Calculated properties

Pd₂ScSn, (101̄0) thin film, film thickness ~12 Å, plane indexed on the ordered lattice, Ag replacing the outermost Pd atoms by HSE06 -> WF 3.66 eV
Mn₈N, (111) thin film, film thickness ~8 Å by HSE12 (remark: doubtful: this k-mesh is coarse for a metal) -> WF 4.32 eV
SSe₇Sn₂Ti₂ (Cm, #8), two-dimensional structure, 1L by r2SCAN -> WF 5.98 eV
Sn₇Ti₁₀(101̄1) surface (P3̄1m, #162), 8.7 Å slab by PBEsol -> WF 3.86 eV
CoGeZr(100) surface (P4/nmm, #129), 3.8 Å slab by PBEsol -> WF 4.26 eV
CaCuIn (P-62m), (10-10) surface, 19.1 Å film by LDA -> WF 2.99 eV
Ge₂NiY(100) surface (Cmcm, #63), 10.1 Å slab by r2SCAN -> WF 4.13 eV
Ti3TaNb (C2/m), (110) surface, 9.6 Å film by HISS -> WF 3.61 eV
CoMnS₃(100) surface (P2₁/m, #11), 22.6 Å slab by r2SCAN (remark: doubtful) -> WF 5.60 eV
C49 Ge₂Hf(110) surface, 3.7 Å slab by PBEsol -> WF 3.47 eV
RhNiAl2, (110) film, about 12 Å thick, with Co for the outermost Al by r2SCAN -> WF 4.79 eV
Ca₂CuFeO₃S(100) surface (P4/nmm, #129), 7.5 Å slab by PBEsol -> WF 3.86 eV
Al₄Co₃(101̄1) surface (R3̄m, #166), 3.4 Å slab by r²SCAN+rVV10 -> WF 4.10 eV
YbVO3 (Pnma), (001) surface, 7.8 Å film by r2SCAN -> WF 4.36 eV
Hf3Ti3Ge2Si (P-62m), (10-10) surface, 18.1 Å film by optB86b-vdW -> WF 3.94 eV
Fe₂Mn₅Ni₃(110) surface (P4/mmm, #123), 4.0 Å slab by PBEsol -> WF 4.26 eV
RuPdP (F-43m), (110) surface, 5.9 Å film by optB88-vdW -> WF 5.03 eV
CuPt₂, (001) thin film, ~11 Å thick, outermost Pt replaced by Al by r2SCAN -> WF 4.61 eV
ZrNb2C2, (100) film, about 10 Å thick (on the ordered crystal's own axes), with Si for the outermost C by r2SCAN -> WF 4.59 eV
Pt3GeBi5, (10-10) film, about 11 Å thick (on the ordered crystal's own axes), with Sn for the outermost Bi by r2SCAN -> WF 4.38 eV
Ge₂SeTe (R3m, #160), two-dimensional structure, 3 layers thick by MGGAC (remark: doubtful) -> WF 3.57 eV
RhPd, (0001) film, about 9 Å thick ({0001} on the underlying hexagonal axes) by LDA -> WF 5.46 eV
Sr₄Zn(101) surface (I4/m, #87), 7.5 Å slab by PBEsol -> WF 2.52 eV
AgInSn₃(110) surface (C2/m, #12), 12.7 Å slab by HSE06 -> WF 4.16 eV
B₆Nb₂Y, (101̄0) thin film, approximately 14 Å in thickness, {11-20}-oriented in the parent hexagonal frame, vanadium in place of the outermost niobium by PBEsol -> WF 5.49 eV
Nb₈Pt(110) surface (I4/mmm, #139), 13.7 Å slab by HSE06 -> WF 4.54 eV
NiScTi(001) surface (Pnma, #62), 7.3 Å slab by vdW-DF2 -> WF 3.37 eV
Al₃MoRu₄(100) surface (I4/mmm, #139), 10.6 Å slab by HISS -> WF 4.84 eV
Ru₃W(100) surface (I4/mmm, #139), 7.6 Å slab by r2SCAN -> WF 4.65 eV
Ac₂Cu₂O₅(001) surface (C2/m, #12), 9.8 Å slab by HISS -> WF 2.20 eV
Al₂CuPt₃(110) surface (P4/mmm, #123), 6.0 Å slab by HSE06 -> WF 4.91 eV
Ag₂In(001) surface (I4₁/amd, #141), 12.6 Å slab by r2SCAN -> WF 4.22 eV